Computed values

Compound  Space group  Case  Theory  Remark  Result
rutile titanium dioxide  #136  Zn substitutional on Ti (ZnTi), charge -1, spin 1/2, about Cs symmetry, nucleus: O with 2 Ti at 2.09 Å and 1 Zn at 2.11 Å, with the most spin  DD-PBE0 on HSE06 geometries  this charge is never the stable one  isotropic ¹⁷O HFCC -40.4 MHz; A_dip(¹⁷O) (A∥ = A_iso + 2A_dip) -123 MHz; oxygen-17 quadrupole coupling constant (QCC) -13.3 MHz; local spin population from Voronoi analysis 0.835 electrons
V_Si plus added H close to the interface between HfO2 and Si(001)  -  3.1 Å into the Si from interface 1, the upper (001) face of Si against HfO2  r²SCAN  one site in one model; includes a wider rearrangement of the stack; its rebonding leaves an atom further out short of a bond; the passivant doesn't stay bonded at the defect; the defect moves or rebonds away from this site; its depth differs with its charge; not checked against measurements  binding energy E_b vs. H_i located 7.9 Å into the Si (E_F at mid-gap of Si, positive = bound) 1.85 eV
Ta (tantalum)  #229  vacancy-mediated Cd diffusion, on Ta's site, paired with a vacancy of Ta  RPBE on r²SCAN geometries  not checked against measurements  migration energy for three-dimensional diffusion 0.87 eV; highest transition-state energy among the impurity hops, referenced to the ground-state impurity–vacancy complex 0.70 eV; binding energy of the solute–vacancy pair (positive values mean binding) 0.27 eV
initially clean Si(100)-p(2×2) (asymmetric dimers) with 6.8 HBr/nm² added  -  recoil ejection of SiHBr2 from the surface, kick along the outward normal to the group SiHBr2 as a whole, which has 1 Si-Si bond to the surface and whose Si lies 1.29 Å below the highest atom, 1.18 nm² cell at 0 K  r²SCAN  on a coarse k-mesh that may miss the band edges  calculated pre-kick E_gap of the slab 1.80 eV
α-cristobalite SiO2(101) with 4.9 single silanols per nm²  -  reaction O-Si(SiCl3)Cl2* + N2H4 → O-Si(SiCl3)Cl(NHNH2)* + HCl (co-reactant's ligand exchange; following O-H* + Si2Cl6 → O-Si(SiCl3)Cl2* + HCl; the grafted Si is bonded to one O of the surface; SiCl3 = trichlorosilyl), 1.63 nm² cell  r²SCAN+rVV10  this method missed its lab check on barriers; the saddle covers only part of the step  activation energy E_a measured from the adsorbed state 0.66 eV; E(TS) − E(separated reactants) -0.41 eV; overall barrier height including desorption, max(E_j − E_i) over all states i and later states j 1.09 eV
amorphous In-Ga-Zn-O (In:Ga:Zn = 1:3:6)  -  Ga atom (bonded to 4 O; 3.75 Å from the defect) at interstitial H (charge -1; as a hydroxyl; nearest metals Zn at 2.4 Å, Ga at 2.4 Å, Ga at 2.6 Å, Ga at 2.8 Å and Zn at 3.1 Å)  LAK on r²SCAN geometries  such values missed their lab check; a learned potential made the glass; metals trap two of the electrons, and in HSE06 such forms are almost never as stable as charge +1  ⁷¹Ga QCC (C_Q) -14.0 MHz
m-hafnium oxide  -  C substitutional on O adjacent to a S substitutional on O (CO–SO), charge +1, spin 1/2, on the O site with 3 Hf at a mean 2.08 Å and the O site with 3 Hf at a mean 2.08 Å, about C1 symmetry, nucleus: Hf with 6 O at 2.04 to 2.23 Å and 1 C at 2.37 Å, 2.37 Å from the atom with the most spin  PBEsol on HSE06 geometries  the isotropic part lacks core polarization  isotropic component of the ¹⁷⁷Hf hyperfine tensor 58.6 MHz; ¹⁷⁷Hf anisotropic hyperfine parameter b (A∥ = a + 2b) 7.14 MHz
WO3 (amorphous)  -  reaction W-O + H2S → W-SH + H-O of one molecule with one W-O bond, at one 1.7 Å bond picked for a low transition state, with the attacked W bonded to 4 O, and the leaving O to 1 W  rev-vdW-DF2 on r²SCAN+rVV10 geometries  barely checked against measurements; a learned potential made the glass; other bonds change too; its cells are open ones, with large voids; probably about 0.2 eV too low, to judge by coupled cluster on molecules; the search is unsure in glasses with a metal; includes the molecule's move from another atom, where it may react more easily; the attacked bond doesn't fully break  E_act with respect to the molecule's most favorable state next to the bond 0.52 eV
rutile TiO2/ZrO2 (100) superlattice  -  7 and 1 cation planes in turn, stress-free, space group P2, the ideal rutile cell's axes  GGA-PBEsol  not checked against measurements; the rutile cell can't hold a distortion that may lower it  unit-cell edge length a 4.628 Å; lattice parameter b 4.619 Å; cell length c 2.991 Å; V_f.u. 31.96 Å³; maximum lattice angle deviation from 90° 0.1 deg
low-density a-InGaZnO4 model with ρ = 5.53 g·cm⁻³  -  In atom (bonded to 5 O; 3.74 Å from the defect) at an O vacancy with one H 4.3 Å away (charge +1; as H on metal; the missing O was bonded to 3 Ga and 1 Zn; the metals nearest to the vacant site are Ga at 2.1 Å, Zn at 2.2 Å, Ga at 2.4 Å, Ga at 2.5 Å and Ga at 3.1 Å)  HSE06 on r²SCAN geometries  such values missed their lab check, which had only other elements; a learned potential made the glass; the structure isn't a minimum in HSE06  QCC C_Q for In-115 255 MHz
pristine Co(0001)  -  C atom (in C6H18N3Ti; bonded to 3 H and N; one of 6 alike) of the adsorbed product of the step Ti(NMe2)4 → Ti(NMe2)3* + NMe2*, coverage 1.19 per nm²  RPBE ΔSCF on r²SCAN+rVV10 geometries  not checked against measurements; the product may have lower forms; the hole is probably overscreened in this small cell; a charge-transfer final state, so the main line may lie higher  core-level C 1s binding-energy shift (relative to C bonded to 3 H and N in gaseous Ti(NMe2)4, a mean over 8 such atoms, after adding the adsorbate-free surface's work function) 0.04 eV
C  Fd-3m  Be on C's site next to a vacancy of C, net spin 2 μB at charge -2 and 1 μB at charge -3  DD-r²SCAN  an unsure charge correction; from an extrapolated curve; such barriers missed their lab check, and real ones can be far lower  classical electron-capture energy barrier from the crossing of the configuration-coordinate curves, initial charge -2 0.17 eV
gaseous Al(iBu)Cl2  -  name: dichloro(isobutyl)aluminium  G0W0@ωB97X-D3(BJ)//ωB97X-D3(BJ)  not checked against measurements  ionisation energy of occupied level 14, counted from the highest, degenerate levels grouped 19.1 eV; ionisation energy of occupied level 15, counted from the highest, degenerate levels grouped 22.1 eV; ionisation energy of occupied level 16, counted from the highest, degenerate levels grouped 22.8 eV; ionisation energy of occupied level 17, counted from the highest, degenerate levels grouped 24.7 eV; ionisation energy of occupied level 18, counted from the highest, degenerate levels grouped 25.2 eV; ionisation energy of occupied level 19, counted from the highest, degenerate levels grouped 25.6 eV
reaction in water in which HF, acting with acetic acid, cleaves the Ge–Si bond of a Ge(SiH3)(OH)2-SiH3 cluster used to model SiGe  -  3 further explicit waters, etchant at 1 mol/L, its parts already together, associative path  LC-ωPBE-D3(BJ)/SMD//B3LYP-D4  this method missed its lab check  ΔG of the reactant complex vs. separated reactants (25 °C) 14.0 kJ/mol
α-Al2O3  R-3c  interstitial Ta, net spin 2 μB at charge -1 and 1 μB at charge -2, in a metastable form at charge -1  HSE  one charge is never the lowest (negative U)  mass-weighted atomic displacement between the relaxed -1 and -2 charge states 1.97 amu^½ Å; largest atom displacement on changing charge state, -1/-2 0.16 Å
rupture of the Si–Si bond in Si(SiH3)2F-SiH3 (a cluster representing silicon) by hydrolysis in aqueous medium with H3PO4 as promoter  -  3 further explicit waters, etchant at 1 mol/L, associative path  PBE0-D3(BJ)/SMD//B3LYP-D4  this method missed its lab check  ΔG of the reactant complex vs. separated reactants (25 °C) 14.7 kJ/mol; free energy of TS1 with respect to the isolated reactants at 25 °C (Si–O formation with 2 H transfers) 85.9 kJ/mol; G(first intermediate, adduct) − G(separated reactants) at 25 °C 62.9 kJ/mol; ΔG(TS2, Si–Si cleavage) vs. separated reactants at 25 °C 111.7 kJ/mol; relative Gibbs energy ΔG of INT2 (bond cleaved, incoming group bound to the central atom, 25 °C, separated reactants as zero) 101.8 kJ/mol; G_rel of the 3rd TS (2 H transfers, T = 25 °C, separated reactants as reference) 100.6 kJ/mol
amorphous In-Ga-O with In:Ga = 1:1  -  O atom (bonded to 3 In and 1 Ga at 1.94 to 2.34 Å), defect-free, quenched sample 6  r²SCAN with semicore states  such values missed their lab check; a learned potential made the glass  oxygen-17 quadrupolar coupling C_Q -1.70 MHz
4H-silicon carbide  -  Mg substitutional on Si adjacent to an O substitutional on C (MgSi–OC), 4H polytype, charge -1, Cs symmetry, atom: the defect's O, with 2 Si and 1 Mg as neighbours  r²SCAN  -  largest wavenumber from the one-atom partial Hessian (rest of the lattice frozen) 613 cm⁻¹; ν̃_E (intermediate-stiffness axis, all other atoms fixed) 514 cm⁻¹; lowest principal Einstein frequency of the atom with the rest of the lattice held fixed 363 cm⁻¹
hydrogenated amorphous silicon, with 10% H (modelled as H12Si108)  -  reaction Si-Si + CH3OH → Si-OCH3 + H-Si of one molecule with one Si-Si bond, at one 2.38 Å bond picked as typical, with the attacked Si bonded to 4 Si, and the leaving Si to 4 Si at angles of 96°, 110° and 131° to the bond  rev-vdW-DF2 on r²SCAN+rVV10 geometries  the same calculation in r2SCAN+rVV10 missed its lab check on reaction energies; a learned potential made the glass; some cells of the glass have a lower form; the search may have missed a lower form  product-state energy with the free molecule plus empty glass as the zero of energy (negative = more stable) 1.78 eV
reaction Al(N(CH3)2)3* → Al(N(CH3)2)2* + N(CH3)2* on Al-terminated θ-CuAl2(001) precovered with 2.2 acac per nm²  -  1.83 nm² cell, acac: acetylacetonate  RPBE//rev-vdW-DF2  the surface itself rearranges; the layer rearranges into a higher form than its reference, and a lower one may exist; the layer has a lower arrangement that the search missed; the reactant is unbound in this method, so this means little  transition-state energy relative to the adsorbed reactant 0.90 eV
Co at the Σ17 (410)[001] symmetric tilt grain boundary in fcc Cu  -  substituting for Cu, 1.26 solute atoms per nm²  r²SCAN  -  minimum Co-Cu distance 2.59 Å; Bader charge q_B of the Co impurity 0.32 e; solute-induced expansion normal to the boundary (relative to the clean boundary) 0.00 Å; Co solute magnetic moment 1.99 Bohr magnetons
ordered Ga0.875Al0.125As  F-43m, no. 216  Bi replacing Al, alloy with an ordered atomic arrangement  HSE  spin-orbit coupling matters here, and is left out  (+2/+1) CTL above the VBM 0.41 eV; (+2/+1) CTL below the CBM 1.07 eV; (+1/0) CTL above the VBM 0.92 eV; donor ionization energy (+1/0) 0.57 eV
adsorbate-free β-Ga2O3(010)  -  Cl atom (bonded to 2 Ga of the surface; one of 2 alike) of reacted SiCl4 (split into Cl2Si (on O) and 2 × Cl (on Ga)), coverage 0.73 per nm²  HSE06 ΔSCF on r²SCAN+rVV10 geometries  its lab check passed, but had no case like this; the surface is metastable, as it has a lower form; other products may be lower  Cl 2p3/2 binding energy (referenced to the vacuum level of the adsorbate-free surface, calibrated to one measured line) 205.43 eV
α-gallium nitride  -  In substitutional on Ga adjacent to a N vacancy (InGa–VN), charge 0, spin 1/2, about Cs symmetry, nucleus: In with 3 N at 2.15 to 2.20 Å, part of the defect, 2.86 Å from the atom with the most spin  PBEsol on HSE06 geometries  -  C_Q(¹¹⁵In) -27.7 MHz; local spin population from Voronoi analysis 0.078 electrons